Calculated properties

DFT-PBE run on SnPbSTe (space group Cm), (010) surface, 6.6 Å film finished: electron affinity (EA) = 4.0 eV
HSE06@PBE run on PtS4Sn (space group P2/m), freestanding sheet, 1L finished: electron affinity (EA) = 4.6 eV
DFT-PBEsol run on (11-20) As2BGa2Sb surface (space group P3m1), t_film = 3.9 Å finished: electron affinity (EA) = 3.9 eV
DFT-r2SCAN run on CdF2, (111)-oriented film, thickness of about 10 Å, with substitution of the outermost F by H finished: electron affinity (EA) = 3.1 eV
PBE0@PBE run on (110) zincblende Si0.5Ge0.5 surface, 4.0 Å thick hydrogen-passivated film finished: electron affinity (EA) = 2.2 eV
r2SCAN+D3(BJ) run on As5PSi6, freestanding sheet (remark: doubtful) finished: electron affinity (EA) = 3.9 eV
DFT-PBEsol run on (110) Pb2Se3Sn4Te3 surface (space group P2/m), t_film = 7.6 Å finished: electron affinity (EA) = 4.4 eV
WC run on MoSeTe (space group R3m), freestanding sheet, 1L (remark: doubtful) finished: electron affinity (EA) = 3.5 eV
HSE06@PBE run on (100) HfO4Si surface (space group Pmn21), t_film = 6.0 Å finished: electron affinity (EA) = 2.6 eV
PBE0@PBE run on AlAs, (110)-oriented film, roughly 8 angstroms thick finished: electron affinity (EA) = 3.8 eV
DFT (LDA) run on (10-10) 2H-CuGaO2 surface, t_film = 12.7 Å finished: electron affinity (EA) = 4.5 eV
DFT (LDA) run on (010) ordered Si0.75Ge0.25 surface (space group Imm2), 19.3 Å thick hydrogen-passivated film finished: electron affinity (EA) = 4.1 eV